Computed values

We ran MACE-MPA-0 (machine-learned potential) on a potassium substitutional on titanium in tetragonal strontium titanate (I4/mcm) (1 in 8) and found that its energy of substitution is 12.22 eV.
When Se substituting for Te in La5Co2Te (Fmmm) (1 in 4) is calculated with HSE06, the energy of substitution is -0.21 eV.
When Cr substituting for Co in hcp Co (P63/mmc) (1 in 36) is calculated with PBEsol (remark: doubtful), the energy of substitution is 0.11 eV.
We ran r²SCAN on a silicon substitutional on vanadium in TiAl3-type VPt₃ (1 in 8) (remark: doubtful) and found that its energy of substitution is 1.18 eV.
We ran LAK on Br substituting for O in ZnAl2O4 spinel (Fd-3m) (1 in 16) (remark: doubtful: it includes the strain energy of another functional's geometry) and found that its energy of substitution is 8.36 eV.
We ran PET-MAD-S 1.6 (machine-learned potential) on Sc substituting for Au in Au3Cu (Pm-3m) (1 in 24) and found that its energy of substitution is -1.98 eV.
We ran HSE06 on a nickel substitutional on copper in Al3 Cu2 (P3̄m1) (1 in 12) and found that its energy of substitution is -1.58 eV.
We ran HSE06 on a germanium substitutional on antimony in Ba2 Bi1 Hg1 Sb1 (Cmc2₁) (1 in 6) (remark: doubtful) and found that its energy of substitution is 1.70 eV.
When a bismuth substitutional on magnesium (6-fold site) in majindeite (Mg₂Mo₃O₈) (1 in 4) is calculated with HSE06 (remark: doubtful: it includes the strain energy of another functional's geometry), the energy of substitution is 4.63 eV.
When a potassium substitutional on cesium in Cl3 Cs1 Yb1 (R3̄m) (1 in 7) is calculated with HSE06 (remark: doubtful: it includes the strain energy of another functional's geometry), the energy of substitution is 0.46 eV.
When Cd substituting for Al (13-fold site) in Co3CuAl4 (P4/mmm) (1 in 16) is calculated with LDA (remark: doubtful: it includes the strain energy of another functional's geometry), the energy of substitution is 1.73 eV.
When In substituting for Ge in Ta6AlGe (Pm-3) (1 in 4) is calculated with r²SCAN, the energy of substitution is 0.99 eV.